{"compound": "gaseous Ta(NtBu)⁻", "system": "triplet, anion of: (tert-butylimido)tantalum", "method": "r2SCAN-D4//ωB97X-D3(BJ)", "remark": "the singlet is spin-contaminated, so the true gap is probably about twice this", "singlet energy relative to the triplet (without ZPE) [eV]": 0.12}
{"compound": "gaseous HfCl2", "system": "name: hafnium dichloride", "method": "binary-encounter-Bethe (BEB) theory on Hartree-Fock orbitals with an ωB97M-V threshold", "remark": "not checked against measurements; Hartree-Fock's electronic state may differ from DFT's", "σ_max (total electron-impact ionization) [Å²]": 11.0, "energy of the electron-impact ionisation cross-section maximum [eV]": 65}
{"compound": "gaseous BMe(OH2)", "system": "name: aqua(methyl)boron", "method": "ωB97X-D3(BJ)", "zero-point vibrational energy [eV]": 1.607, "lowest normal-mode frequency (harmonic) [cm⁻¹]": 46, "highest ν_harm [cm⁻¹]": 3911}
{"compound": "oxygen vacancy in amorphous mixed In–Zn oxide, metal ratio In:Zn = 1:1", "system": "162-atom model no. 4", "method": "DD-PBE0", "remark": "a learned potential made the glass; not checked against measurements; the highest saddle's energy is only estimated", "long-range migration barrier from the lowest-energy site, charge state +2 [eV]": 1.46}
{"compound": "InGaZnO4", "space_group": "P2/m", "system": "In vacancy (V_In), ordered cation arrangement, at the In site with 6 O nearest neighbours, mean distance 2.19 Å, net magnetization 1 μB in charge state 0 and 2 μB in charge state -1, metastable structure in charge state 0", "method": "HISS", "remark": "may be a broken-symmetry spin state; one charge is never the lowest (negative U); this method missed its lab check", "E(0/−) - E_VBM [eV]": 1.19, "E_CBM - E(0/−) [eV]": 2.85}
{"compound": "CH* dissociation to C* and H* on the Al/Rh termination of RhAl(110)", "method": "optB88-vdW//rev-vdW-DF2", "remark": "not checked against measurements", "reaction energy with each species adsorbed separately [eV]": 0.64}
{"compound": "wurtzite AlN with O on 6.25% of the anion sites and compensating vacancies on 2.08% of the cation sites", "system": "(0001) film at 0% biaxial strain, Al47N45O3 cell", "method": "r²SCAN", "remark": "not checked against measurements", "c-axis longitudinal acoustic velocity with piezoelectric stiffening [km/s]": 10.97}
{"compound": "reaction HI* + O* → OH* + I* on Al-terminated γ-TiAl(110)", "method": "harmonic transition-state theory on RPBE//rev-vdW-DF2", "remark": "a lower minimum than the products' lies just after the saddle", "log10 of the reverse rate constant in s⁻¹ at 300 °C, per site at unit coverages": 7.4}
{"compound": "second transition state in the aqueous oxidation of the Si-C bond of Si(OH)3-CH2SiH3 (a cluster model of SiC or SiCO) by H2SO5", "system": "3 further explicit waters, etchant at 1 mol/L, its parts already together, multistep oxidation; at this point: C-O forms, Si-C breaks, O-O breaks and H transfer", "method": "B3LYP-D4/C-PCM", "silicon–carbon separation along the bond to the leaving group [angstrom]": 2.021, "modulus of the imaginary frequency ωi [cm⁻¹]": 507}
{"compound": "Si(100)-p(2×2) (clean, buckled dimers)", "system": "C atom (in C3H8N; bonded to 2 H, N and C) of the adsorbed product of the step Hf(NEtMe)4 → Hf(NEtMe)3* + NEtMe*, 0.85 nm⁻² coverage", "method": "PBEsol ΔSCF on r2SCAN+rVV10 geometries", "remark": "not checked against measurements; the product may have lower forms", "XPS chemical shift of C 1s vs. C bonded to 2 H, N and C in Hf(NEtMe)4(g) [eV]": -0.48}
{"compound": "gas-phase reaction SnEtCl3 → SnEtCl2 + Cl", "method": "CCSD(T)//PBE0-D3(BJ)", "enthalpy of bond dissociation at 298 K [kJ/mol]": 362.9}
{"compound": "free-standing (100) slab of tetragonal (P42/nmc) HfO2 with 8 cation layers", "system": "Miller indices refer to a 3.6 × 3.6 × 5.2 Å cell, 1×2 supercell, clean surfaces", "method": "r2SCAN+rVV10", "remark": "not checked against measurements; it may have no barrier to the lower form; only metastable", "longitudinal surface stress along the 5.16 Å edge of the surface cell (negative if compressive) [N/m]": 0.07, "in-plane surface stress normal to the 5.16 Å lattice vector (positive = tensile) [N/m]": 9.16, "shear surface stress along the 5.16 Å cell edge (absolute value) [N/m]": 0.03}
{"compound": "dissociation of aqueous [Pb(OH)2(H2O)2] into [Pb(OH)3]⁻, H⁺ and H2O", "method": "ωB97M-V/C-PCM//B3LYP-D4 with no outer waters and a literature proton hydration energy", "remark": "the same calculation in ωB97M-V/SMD missed its lab check", "−log Ka at 25 °C": 12.3}
{"compound": "gas-phase ion-pair formation e⁻ + BMe3(PH3) → BMe2(PH3)⁺ + CH3⁻ + e⁻", "method": "B2GP-PLYP-D3(BJ)//ωB97X-D3(BJ)", "remark": "not checked against measurements", "thermochemical threshold at 0 K [eV]": 8.99}
{"compound": "amorphous oxide with a metal composition of In:Ga:Zn = 4:1:1", "system": "In atom (bonded to 6 O at 2.08 to 2.44 Å), quenched, defect-free, sample ID 4", "method": "LAK on r2SCAN geometries", "remark": "such values missed their lab check, which had only other elements; a learned potential made the glass; the sign means little, as η is near 1", "¹¹⁵In quadrupole coupling C_Q (eQV_zz/h) [MHz]": 186}
{"compound": "electron-impact ion-pair formation from gas-phase PBr3 giving PBr2⁺ and Br⁻", "method": "CCSD(T)//ωB97X-D3(BJ)", "remark": "not checked against measurements", "thermochemical threshold at 0 K [eV]": 7.66}
{"compound": "a-InGaO (In:Ga = 1:2)", "system": "O atom (neighbours Ga at 1.83 Å (which has 4 O), Ga at 1.87 Å (3 O), Ga at 1.92 Å (4 O); 3.03 Å from the defect) at an O vacancy (charge +1; the missing O was bonded to 2 In and 2 Ga; nearest metals Ga at 1.8 Å, In at 2.1 Å, In at 2.2 Å, Ga at 2.5 Å and Ga at 3.8 Å)", "method": "LAK on r2SCAN geometries", "remark": "a learned potential made the glass; this form is never the stable one in HSE06", "s-orbital spin population in the atom's PAW sphere [electrons]": 0.005, "p spin population ρp inside the atom's PAW sphere [electrons]": 0.076}
{"compound": "bare rutile TiO2(110)", "system": "ordered monolayer of the thiol C4H10S (R-SH → RS* + H*, R = butyl, H* on a surface anion)", "method": "optB88-vdW on rev-vdW-DF2 geometries", "remark": "not checked against measurements; sensitive to the slab's thickness; a small difference, which magnifies errors; at one density or more, not every molecule is bonded to the surface; at one density or more, protons moved, so the layer isn't quite the equation's product", "differential reaction energy per molecule from 3.49 to 5.23 molecules/nm² (negative = favorable) [eV]": -0.4}
{"compound": "amorphous In-Ga-Zn oxide (In:Ga:Zn = 1:3:2)", "system": "O atom (bonded to 2 Ga and 1 Zn at 1.86 to 1.96 Å), defect-free, quenched sample 5", "method": "HSE06 on r2SCAN geometries", "remark": "such values missed their lab check; a learned potential made the glass", "electric quadrupole coupling constant C_Q of the O-17 nucleus [MHz]": 5.00}
{"compound": "hexafluoroacetylacetone (enol) adsorbed on fluorinated β-Ga2O3(010), with 2.9 terminal F and 8.7 bridging F per nm²", "system": "molecular adsorption, coverage 0.73 nm⁻²", "method": "r2SCAN+rVV10", "remark": "the surface is metastable, as it has a lower form", "surface deformation energy [eV]": 0.40, "adsorbate deformation energy [eV]": 0.15, "interaction energy of adsorbate and substrate frozen in their adsorbed geometries [eV]": -2.09, "non-local dispersion part of the adsorption energy [eV]": -0.52}
{"compound": "second transition state in the aqueous cleavage of the Si-C bond of Si(OH)3-C2H5 (a cluster model of a low-k film, as made or after a plasma) by OH⁻", "system": "3 further explicit waters, etchant at 1 mol/L, associative path; at this point: Si-C breaks and H transfer", "method": "ωB97M-V/SMD//B3LYP-D4", "Si-C WBO (bond to leaving group)": 0.23, "q_IAO(central Si) [e]": 1.87, "net atomic charge of the leaving C from IAO population analysis [e]": -0.79}
{"compound": "polar Pca2₁ phase of HfO2 with 3.12 cat.% Si", "system": "zero stress, single Hf31SiO64 SQS, single domain, axis 1 ∥ long axis, axis 3 ∥ P (fluorite reference)", "method": "LDA", "remark": "not checked against measurements", "33 component of the piezoelectric strain tensor d [pm/V]": -2.3, "31 component of the piezoelectric strain tensor d [pm/V]": -2.9, "32 component of the piezoelectric strain tensor d [pm/V]": -1.8, "15 component of the piezoelectric strain tensor d [pm/V]": -3.5, "24 component of the piezoelectric strain tensor d [pm/V]": 8.7, "piezoelectric strain coefficient d33,f of a laterally clamped film, along c [pm/V]": -3.87}
{"compound": "Rh(CH2CHCH2) on the (111) surface of rhodium precovered with 11.9 oxygen atoms per nm²", "system": "simulation cell of 1.01 nm² in the surface plane", "method": "rev-vdW-DF2", "remark": "the layer rearranges into a higher form than its reference, and a lower one may exist", "shortest bond from adsorbate Rh to surface Rh [angstrom]": 2.49, "max. Rh-C bond length (adsorbate) [angstrom]": 2.18, "max. C-H bond length (adsorbate) [angstrom]": 1.10, "largest C-C bond length inside the adsorbate [angstrom]": 1.43}
{"compound": "gaseous SbOCl3", "system": "name: trichlorooxoantimony", "method": "r2SCAN-D4//ωB97X-D3(BJ)", "remark": "not checked against measurements", "vertical IP [eV]": 10.77, "adiabatic IP [eV]": 10.17, "vertical EA [eV]": 1.92, "adiabatic electron affinity Eea [eV]": 3.21, "vertical detachment energy (VDE) of the anion [eV]": 4.16}
{"compound": "Ti2Sn3", "space_group": "Cmce", "system": "r2SCAN-relaxed structure, a < c < b", "method": "HSE06 + Boltzmann transport with a constant mean free path", "remark": "the same calculation in r2SCAN missed its lab check; the mean Hall coefficient's sign depends on the scattering that is assumed; so anisotropic that a polycrystal's value can lie far from the mean", "ordinary low-field Hall coefficient RH for B ∥ a at 295 K (negative for electrons) [×10⁻¹⁰ m³/C]": 9.12, "weak-field ordinary Hall coefficient at 295 K with the magnetic field along the b axis [×10⁻¹⁰ m³/C]": 5.31, "initial slope dρ_H/dB of the ordinary Hall resistivity at 295 K for B ∥ c (negative if electron-like) [×10⁻¹⁰ m³/C]": -1.65, "direction-averaged ordinary low-field Hall coefficient RH at 295 K (negative for electrons) [×10⁻¹⁰ m³/C]": 4.26}
{"compound": "near-interface O vacancy with 2 incorporated F atoms in an amorphous Al2O3/bixbyite In2O3(001) stack", "system": "at a depth of 0.0 Å from interface 1 in bixbyite In2O3", "method": "r²SCAN", "remark": "one site in one model; not checked against measurements", "binding energy (positive if bound) relative to 2 separate atoms of interstitial F 7.2 Å into the bixbyite In2O3 (Fermi level at the VBM of bixbyite In2O3) [eV]": 3.58, "binding energy (positive if bound) relative to 2 separate atoms of interstitial F 7.2 Å into the bixbyite In2O3 (Fermi level at mid-gap of bixbyite In2O3) [eV]": 5.82, "binding energy (positive if bound) relative to 2 separate atoms of interstitial F 7.2 Å into the bixbyite In2O3 (Fermi level at the CBM of bixbyite In2O3) [eV]": 5.44}
{"compound": "wurtzite AlN with Ca on 25% of the cation sites and Zr on 25% of the cation sites", "system": "stress-free, one quasi-random Al24Ca12Zr12N48 cell, single domain", "method": "HSE", "remark": "not checked against measurements", "e33 [C/m²]": 2.78, "e31 [C/m²]": -0.51, "e15 [C/m²]": -0.27, "effective piezoelectric stress coefficient e31,f of a clamped film [C/m²]": -2.55}
{"compound": "isolated neutral O–Ne atom pair", "system": "energies in the center-of-mass system, classical scattering by the repulsive branch of the lowest state identified", "method": "scalar-relativistic LDA", "remark": "not checked against measurements", "MTCS at 100 eV [Å²]": 1.46, "MTCS at 300 eV [Å²]": 0.809, "MTCS at 1000 eV [Å²]": 0.352, "MTCS at 3000 eV [Å²]": 0.127}
{"compound": "gaseous RhH(chd)", "system": "name: (1,3-cyclohexadiene)hydridorhodium", "method": "ωB97M-V without VV10//ωB97X-D3(BJ)", "μ_tot [D]": 2.44}
{"compound": "the reaction CH3N* → CH2N* + H* on Si-terminated ZrSi2(021) (axes c < a < b)", "method": "harmonic transition-state theory on RPBE//rev-vdW-DF2", "log10(k1/s⁻¹), forward step, T = 200 °C": 3.4, "log10(k1/s⁻¹), forward step, T = 300 °C": 5.0, "log10(k1/s⁻¹), forward step, T = 400 °C": 6.1, "log10 of the reverse rate constant in s⁻¹ at 300 °C, per site at unit coverages": 7.5}
{"compound": "gaseous Hf(OH)3", "system": "name: trihydroxohafnium", "method": "PBE0-D3(BJ)//ωB97X-D3(BJ)", "remark": "not checked against measurements", "vertical IP [eV]": 6.70, "adiabatic IP [eV]": 6.42, "vertical EA [eV]": 0.23, "adiabatic electron affinity Eea [eV]": 0.42, "vertical detachment energy (VDE) of the anion [eV]": 1.05}
{"compound": "gaseous [MoCl4]2", "method": "ωB97M(2)//PBE0-D3(BJ)", "remark": "a ground state's spin is unsure", "energy of the broken-symmetry singlet relative to the quintet [kJ/mol]": 1.6}